DFT results

## a-SiO2 surface, F surface density 4.1 nm⁻², ligand transfer F* + SiCl3(CH3) → Cl* + SiFCl2(CH3), which hands Cl to a top Si atom (originally bonded to 3 O and 1 F), simulation cell with a 1.45 nm² cross-section parallel to the surface
rev-vdW-DF2//r2SCAN+rVV10 results
remark: r2SCAN+rVV10 missed its lab check on barriers; one patch of a glass that a learned potential made; the surface is metastable, as it has a lower form
activation barrier (from the adsorbed state): 1.87 eV
transition-state energy (relative to the separated reactants): 1.45 eV
reverse barrier (from the adsorbed products): 1.44 eV
overall barrier (largest rise from any state to a later one, desorption included): 1.87 eV